With G0W0@ωB97X-D3(BJ)//ωB97X-D3(BJ), we obtain for gaseous IrBr3 (name: iridium tribromide) (remark: not checked against measurements) a binding energy of occupied level 13 (counted from the highest, with levels of like energy grouped) of 12.3 eV, a binding energy of occupied level 14 (counted from the highest, with levels of like energy grouped) of 12.9 eV, a binding energy of occupied level 15 (counted from the highest, with levels of like energy grouped) of 13.2 eV, a binding energy of occupied level 16 (counted from the highest, with levels of like energy grouped) of 13.4 eV, a binding energy of occupied level 17 (counted from the highest, with levels of like energy grouped) of 13.7 eV and a binding energy of occupied level 18 (counted from the highest, with levels of like energy grouped) of 14.2 eV.
Calculations on an O atom (bonded to 2 In and 2 Zn; 3.14 Å from the defect) at an O vacancy (charge +2; the missing O was bonded to 1 In and 3 Zn; nearest metals Zn at 2.3 Å, In at 2.3 Å, Zn at 2.6 Å, Zn at 2.7 Å and Zn at 2.7 Å) in amorphous In-Zn oxide (In:Zn = 1:3) with r²SCAN (remark: not checked against measurements; a learned potential made the glass; without the cell's charged background, about 0.2 eV higher per unit of positive charge; with the core hole its sign may differ) yield an initial-state O 1s binding-energy shift (relative to its element's mean in the defect-free film) of 0.02 eV and an initial-state O 1s binding-energy shift (relative to the same atom without the defect) of 0.04 eV.